DFT results

| Formula | Case | Functional | Remark | Result |
|---|---|---|---|---|
| NH2/MgO(100) adsorption system with a bare substrate | coverage 0.71 per nm², intact | RPBE-D3//r2SCAN+rVV10 | not checked against measurements | adsorption energy, negative when adsorption is favourable -0.70 eV |
| MeSO3H adsorbed on hydroxylated α-Al2O3(0001), with 15.3 bridging OH per nm² | coverage 0.73 per nm², intact | ωB97M-V//r2SCAN+rVV10 | not checked against measurements; at best metastable, as a reacted form is lower in r2SCAN+rVV10 | adsorption energy, negative when adsorption is favourable -0.71 eV |
| O adatom on a bare Ir(111) slab | coverage 0.98 per nm² | RPBE | the same calculation in r2SCAN+rVV10 missed its lab check | adsorption energy, negative when adsorption is favourable -4.37 eV; adsorption energy using one-half the total energy of free O2 as the zero -1.47 eV |
| trisilylamine adsorbed on bare Cu2O(111) | coverage 0.81 per nm², intact | HSE06-D3//r2SCAN+rVV10 | not checked against measurements; partly dissociated, with a bond stretched by over 18%; the surface is metastable, as it has a lower form; at best metastable, as a reacted form is lower in r2SCAN+rVV10 | adsorption energy, negative when adsorption is favourable -2.16 eV |
| HMe-amd adsorbed on Si-terminated IrSi(011) (axes b < a < c) | HMe-amd: N,N'-dimethylacetamidine | r2SCAN+rVV10//rev-vdW-DF2 | the same calculation in rev-vdW-DF2 missed its lab check | surface binding energy of the adsorbate, Eb (negative if bound) -2.53 eV; formation energy referenced to gas-phase CH4, NH3 and H2 2.62 eV |
| H2O adsorbed on α-quartz SiO2(10-10) with 7.6 vicinal silanols per nm² | coverage 0.76 per nm², intact | CCSD(T)-corrected RPA+rSE//r2SCAN+rVV10 | this method missed its lab check | adsorption energy, negative when adsorption is favourable -0.56 eV |
| CH3N(CH3)CCH/NiAl(110) with mixed Al/Ni termination | - | r2SCAN+rVV10//rev-vdW-DF2 | the same calculation in rev-vdW-DF2 missed its lab check | surface binding energy of the adsorbate, Eb (negative if bound) -2.74 eV; formation energy referenced to gas-phase CH4, NH3 and H2 4.74 eV |
| SF6 on the (001) face of fluorinated monoclinic HfO2 with 7.6 bridging F/nm² | coverage 0.95 per nm², intact | HSE06-D3//r2SCAN+rVV10 | not checked against measurements; one of several forms of this termination; the surface is metastable, as it has a lower form | adsorption energy, negative when adsorption is favourable -0.35 eV |
| O3 adsorbed on 4H-SiC(0001), with one OH on each top Si atom | coverage 1.02 per nm², intact | RPBE-D3//r2SCAN+rVV10 | not checked against measurements; the gap nearly closes, so it's sensitive to the cell and method; an idealized termination | adsorption energy, negative when adsorption is favourable -0.16 eV |
| EtOH adsorbed on fluorinated rutile TiO2(110), with 5.2 terminal F and 5.2 bridging F per nm² | coverage 0.87 per nm², intact | r2SCAN+rVV10 | not checked against measurements; depends on the slab's thickness; the surface is metastable, as it has a lower form | adsorption energy, negative when adsorption is favourable -0.68 eV |
| HCOOH adsorbed on Si(110), with one H on each top Si atom | coverage 0.80 per nm², intact | rev-vdW-DF2//r2SCAN+rVV10 | not checked against measurements; at best metastable, as a reacted form is lower in r2SCAN+rVV10 | adsorption energy, negative when adsorption is favourable -0.19 eV |
| CH3CCH* on Al-terminated Al3Ta(110) | - | r2SCAN+rVV10//rev-vdW-DF2 | the same calculation in rev-vdW-DF2 missed its lab check | surface binding energy of the adsorbate, Eb (negative if bound) -1.75 eV; reaction energy of formation from gaseous CH4 and gaseous H2 3.56 eV |